DFT-HSE06 predicts that tetragonal Li1 Rh1 Sn4 (#140) (r2SCAN structure) has a product of bulk resistivity and electron mean free path for current along a, with constant mean free path of 56.1 ×10⁻¹⁶ Ω m², a ρλ along the c axis at constant λ of 18.3 ×10⁻¹⁶ Ω m² and a ρλ product (constant mean free path, from the direction-averaged conductivity) of 33.3 ×10⁻¹⁶ Ω m².

LAK predicts that Mg5Hg3 (P63/mcm) (r2SCAN structure) has a product of bulk resistivity and electron mean free path for current along a, with constant mean free path of 18.1 ×10⁻¹⁶ Ω m², a ρλ along the c axis at constant λ of 15.1 ×10⁻¹⁶ Ω m² and a ρλ product (constant mean free path, from the direction-averaged conductivity) of 17.0 ×10⁻¹⁶ Ω m².

DFT-PBEsol predicts that hexagonal Ca1 Pt5 (#191) (remark: not checked against measurements) has a product of bulk resistivity and electron mean free path for current along a, with constant mean free path of 14.0 ×10⁻¹⁶ Ω m², a ρλ along the c axis at constant λ of 8.46 ×10⁻¹⁶ Ω m² and a directionally averaged resistivity–mean free path product, constant-λ approximation of 11.5 ×10⁻¹⁶ Ω m².

r2SCAN + spin-orbit coupling predicts that rhombohedral Ag1 Ge1 Li2 (#166) (r2SCAN structure) has a product of bulk resistivity and electron mean free path for current along a, with constant mean free path of 17.1 ×10⁻¹⁶ Ω m², a ρλ along the c axis at constant λ of 73.2 ×10⁻¹⁶ Ω m² and a ρλ product (constant mean free path, from the direction-averaged conductivity) of 23.0 ×10⁻¹⁶ Ω m².

DFT-HSE06 predicts that orthorhombic Hg11 K3 (#71) (r2SCAN structure, axes a < b < c) has a product of bulk resistivity and electron mean free path for current along a, with constant mean free path of 25.1 ×10⁻¹⁶ Ω m², a ρ₀λ product along b (constant mean free path approximation) of 32.0 ×10⁻¹⁶ Ω m², a ρλ along the c axis at constant λ of 29.8 ×10⁻¹⁶ Ω m² and a ρλ product (constant mean free path, from the direction-averaged conductivity) of 28.7 ×10⁻¹⁶ Ω m².

r2SCAN + spin-orbit coupling predicts that SrNi3Ge2 (P63/mmc) (remark: not checked against measurements) has a product of bulk resistivity and electron mean free path for current along a, with constant mean free path of 9.16 ×10⁻¹⁶ Ω m², a ρλ along the c axis at constant λ of 134 ×10⁻¹⁶ Ω m² and a directionally averaged resistivity–mean free path product, constant-λ approximation of 13.3 ×10⁻¹⁶ Ω m².

r2SCAN + spin-orbit coupling gives HfIrGe (Pnma) (r2SCAN structure, axes b < a < c) a product of bulk resistivity and electron mean free path for current along a, with constant mean free path of 24.9 ×10⁻¹⁶ Ω m², a ρ₀λ product along b (constant mean free path approximation) of 22.3 ×10⁻¹⁶ Ω m², a ρλ along the c axis at constant λ of 16.7 ×10⁻¹⁶ Ω m² and a ρλ product (constant mean free path, from the direction-averaged conductivity) of 20.7 ×10⁻¹⁶ Ω m².

LAK predicts that tetragonal Cu1 Hf1 Si2 (#129) (r2SCAN structure) has a product of bulk resistivity and electron mean free path for current along a, with constant mean free path of 12.8 ×10⁻¹⁶ Ω m², a ρλ along the c axis at constant λ of 20.4 ×10⁻¹⁶ Ω m² and a ρλ product (constant mean free path, from the direction-averaged conductivity) of 14.6 ×10⁻¹⁶ Ω m².

DFT-HSE06 predicts that tetragonal Co1 Ta2 (#140) (r2SCAN structure) has a product of bulk resistivity and electron mean free path for current along a, with constant mean free path of 12.6 ×10⁻¹⁶ Ω m², a ρλ along the c axis at constant λ of 13.3 ×10⁻¹⁶ Ω m² and a ρλ product (constant mean free path, from the direction-averaged conductivity) of 12.8 ×10⁻¹⁶ Ω m².

RPBE gives C40 VSi2 (P6222) (remark: not checked against measurements) a product of bulk resistivity and electron mean free path for current along a, with constant mean free path of 17.8 ×10⁻¹⁶ Ω m², a ρλ along the c axis at constant λ of 16.4 ×10⁻¹⁶ Ω m² and a directionally averaged resistivity–mean free path product, constant-λ approximation of 17.3 ×10⁻¹⁶ Ω m².

r2SCAN + spin-orbit coupling gives SrNiSi3 (I4mm) (r2SCAN structure) a product of bulk resistivity and electron mean free path for current along a, with constant mean free path of 13.3 ×10⁻¹⁶ Ω m², a ρλ along the c axis at constant λ of 22.3 ×10⁻¹⁶ Ω m² and a ρλ product (constant mean free path, from the direction-averaged conductivity) of 15.3 ×10⁻¹⁶ Ω m².

LAK predicts that Cu2Sb (P4/nmm) (r2SCAN structure) has a product of bulk resistivity and electron mean free path for current along a, with constant mean free path of 10.6 ×10⁻¹⁶ Ω m², a ρλ along the c axis at constant λ of 15.2 ×10⁻¹⁶ Ω m² and a ρλ product (constant mean free path, from the direction-averaged conductivity) of 11.8 ×10⁻¹⁶ Ω m².